According to DFT (PBE), an isolated sheet of ordered Sn₀.₅Ge₀.₅Se₂ has an E_form of -0.22 eV atom⁻¹.